PBE predicts that C₂GeSi (space group C2/m) has a volume of 11.4 Å³ per atom.
PBEsol predicts that C11b Cr2Al (space group I4/mmm) (+2% uniaxial strain along [110]) (remark: without LO-TO splitting) has a highest zone-center phonon frequency of 397 cm⁻¹.
RPBE gives LaMnFeGe₂ (space group I-4m2) (+4.5% strain applied along the [110] axis) a net magnetic moment of 0.91 μB per atom.
LDA gives GaBi (space group R-3m) a bulk modulus of 55 GPa.
PBEsol gives a 2D sheet of CdBi₂S₄ a mean distance to the nearest neighbour of 2.709 Å, a height between the outermost atoms of 9.568 Å, a lattice constant a of 3.963 Å and a mean distance from the Cd site to its 6 nearest neighbours of 2.714 Å.
SevenNet-0 (machine-learned potential) gives YNbO₄ (space group Imm2) (remark: without LO-TO splitting) a highest zone-center phonon frequency of 849 cm⁻¹. In the lab, YNbO4 (M fergusonite (monoclinic), C2/c) shows a highest zone-centre phonon of 832 cm⁻¹ (Raman-active modes only, Raman spectroscopy).
PBEsol gives FePtPdNi (space group Pmmm) (-3% biaxial strain in the (010) plane) a volume of 12.7 Å³ per atom.
PET-OMAD-S (machine-learned potential) gives a 2D sheet of NbMo₂ReS₈ (in-plane strain: +2%, biaxial) an energy relative to the unstrained cell of 10.37 meV/atom and a mean in-plane stress, positive in tension of 2.787 N/m.